DFT results

Formula; System; Method; Remark; Result
non-crystalline InGaZnO₄; "Ga atom (bonded to 5 O; 3.55 Å from the defect) at interstitial H (charge -1; as H on metal; nearest metals In at 1.8 Å, In at 1.8 Å, Ga at 2.7 Å, Ga at 3.1 Å and In at 3.2 Å)"; r²SCAN; "such values missed their lab check; a learned potential made the glass; usually not the lowest form at this charge"; "quadrupole coupling C_Q of ⁷¹Ga -9.4 MHz; field-gradient asymmetry η 0.87"
amorphous In-Ga-Zn oxide (In:Ga:Zn = 5:1:6); "Ga atom (bonded to 5 O; 3.78 Å from the defect) at an O vacancy (charge 0; the missing O was bonded to 3 In and 1 Zn; nearest metals In at 1.5 Å, Zn at 1.8 Å, In at 2.3 Å, In at 2.9 Å and Zn at 3.3 Å)"; r²SCAN; "such values missed their lab check; a learned potential made the glass"; "quadrupole coupling C_Q of ⁷¹Ga -5.1 MHz; field-gradient asymmetry η 0.87"
amorphous Ga2O3; "Ga atom (bonded to 4 O; 3.14 Å from the defect) at an O vacancy (charge 0; the missing O was bonded to 3 Ga; nearest metals Ga at 1.5 Å, Ga at 1.7 Å, Ga at 2.0 Å, Ga at 2.8 Å and Ga at 3.1 Å)"; HSE06 on r2SCAN geometries; "such values missed their lab check; a learned potential made the glass"; quadrupole coupling C_Q of ⁷¹Ga 22.3 MHz
amorphous indium gallium oxide with an atomic In:Ga ratio of 1:1; "Ga atom (bonded to 4 O; to 5 O without the defect; 3.30 Å from the defect) at interstitial H (charge -1; as a hydroxyl; nearest metals Ga at 2.5 Å, In at 2.7 Å, Ga at 2.8 Å, In at 3.1 Å and Ga at 3.3 Å)"; r²SCAN; "such values missed their lab check; a learned potential made the glass; it may ionize in a larger cell; metals trap two of the electrons, and in HSE06 such forms are almost never as stable as charge +1; includes a lasting rearrangement of the glass"; "quadrupole coupling C_Q of ⁷¹Ga -15.8 MHz; field-gradient asymmetry η 0.48"
amorphous In-Ga-Zn-O (In:Ga:Zn = 1:3:2); "Ga atom (bonded to 4 O; to 5 O without the defect; 2.50 Å from the defect) at interstitial H (charge -1; as H on metal; nearest metals Zn at 1.7 Å, Zn at 2.1 Å, Ga at 2.5 Å, In at 3.2 Å and Zn at 3.4 Å)"; LAK on r2SCAN geometries; "such values missed their lab check; a learned potential made the glass; usually not the lowest form at this charge"; quadrupole coupling C_Q of ⁷¹Ga 33.8 MHz
amorphous In-Ga-Zn-O (In:Ga:Zn = 2:1:1); "Ga atom (bonded to 4 O; 3.82 Å from the defect) at an O vacancy holding two H (charge +2; as one H on metal and a hydroxyl; the missing O was bonded to 2 In and 2 Zn; nearest metals Zn at 1.9 Å, In at 2.2 Å, In at 2.2 Å, Zn at 2.6 Å and Zn at 3.5 Å)"; LAK on r2SCAN geometries; "such values missed their lab check; a learned potential made the glass; the sign means little, as η is near 1"; quadrupole coupling C_Q of ⁷¹Ga 19.7 MHz
amorphous In-Ga-Zn-O (In:Ga:Zn = 3:1:1); Ga atom (bonded to 5 O at 1.83 to 2.27 Å), quenched, defect-free, sample ID 1; LAK on r2SCAN geometries; "such values missed their lab check; a learned potential made the glass"; quadrupole coupling C_Q of ⁷¹Ga 24.8 MHz
amorphous gallium zinc oxide with an atomic Ga:Zn ratio of 1:2; "Ga atom (bonded to 4 O; 3.72 Å from the defect) at interstitial H (charge +1; as a hydroxyl; nearest metals Zn at 2.5 Å, Zn at 2.5 Å, Zn at 2.7 Å, Zn at 2.9 Å and Zn at 3.2 Å)"; LAK on r2SCAN geometries; "such values missed their lab check; a learned potential made the glass; includes a lasting rearrangement of the glass; the sign means little, as η is near 1"; quadrupole coupling C_Q of ⁷¹Ga 16.5 MHz